formula, space group, case, observed, functional, remark, formation energy [eV/atom]
In2S3, I41/amd, -, formation enthalpy = -355.8 kJ/mol (298 K), r2SCAN+rVV10, -, -0.84
PdPt₃Se₈, #166, "2D sheet, 1 layer", -, r2SCAN+D3(BJ), -, -0.30
ZrCuGa, F-43m, -, -, MS-B86bl, doubtful: it includes the strain energy of another functional's geometry, -0.44
IrCu3, R-3m, -, -, r2SCAN+SOC, doubtful: it includes the strain energy of another functional's geometry, 0.05
Pd3Te2, R32, -, -, PET-OMat-S (machine-learned potential), -, -0.40
ordered In₀.₂₅Ga₀.₇₅Se, #8, -, -, rVV10, -, -0.52
MgYHgTl, F-43m, -, -, DFT-r2SCAN, doubtful: it includes the strain energy of another functional's geometry, -0.41
Ba₄ClFN₄, #5, -, -, DFT-HSE06, doubtful: it includes the strain energy of another functional's geometry, -1.39
IrNi₂Ru₄, #156, -, -, DFT-PBEsol, -, 0.07
Ca₅GaZn₄, #123, -, -, N12, doubtful: it includes the strain energy of another functional's geometry, -0.18
IrO₃Sr₂, #71, -, -, vdW-DF-cx, -, -2.29
HfTiVS4Te2, Cm, -, -, MS-PBEl, doubtful: it includes the strain energy of another functional's geometry, -1.02
BiCaCu, #129, -, -, TM, doubtful: it includes the strain energy of another functional's geometry, -0.46
AsBa₂BiH₂Mg₂, #11, -, -, WC, -, -0.83
Ag₂I₆Tc, #148, -, -, DFT-r2SCAN, doubtful: it includes the strain energy of another functional's geometry, -0.31
LaAuAl6, P4/mmm, -, -, PET-OMAD-S (machine-learned potential), -, -0.30